Crystal & Symmetry & Theory & Result \\
\hline
Ta₂Nb₃Ru₃ & R3m & r²SCAN & n(Ta 5d) per atom summed over filled states 3.7; normalized first moment of the occupied Ta 5d projected density of states about E_F -3.15 eV; n(Nb 4d) per atom summed over filled states 4.2; normalized first moment of the occupied Nb 4d projected density of states about E_F -2.83 eV; n(Ru 4d) per atom summed over filled states 7.2; normalized first moment of the occupied Ru 4d projected density of states about E_F -3.45 eV \\
Zr2Mo3Cr & R-3m & r²SCAN & C11 289 GPa; C12 163 GPa; C13 115 GPa; C33 224 GPa; C44 49.5 GPa; C14 1.1 GPa \\
Ti₅WRu₆ & Immm & r²SCAN & volume per atom 14.5 Å³ per atom \\
ZnPtO₃ & R3̄ & r²SCAN & hole eff. mass (ab plane) 1.6 m₀; m*_h,∥c 2.8 m₀ \\
GdCrO4 & I4122 & HSE & calculated band gap 2.00 eV \\
Na2RaFeV2O8 & C2/m & r²SCAN+U shifted to the HSE06 gap & calculated absorption threshold measured from the band-gap energy 0.41 eV; direct absorption onset at α = 10 μm⁻¹ 2.73 eV; 589 nm absorption coefficient due to k-conserving transitions 0.00 per μm; ideal PCE at 0.5 μm absorber thickness (direct transitions only) 8.5 % \\
Ti₃RhGa₂ & P4/mmm & r²SCAN & real permittivity ε′ at 633 nm 3.1; imaginary permittivity ε″ at 633 nm 23 \\
OsTe₂Cl₁₂ & P1̄ & r²SCAN+rVV10 & magnitude of the Os spin magnetic moment with spin-orbit coupling 1.05 μB \\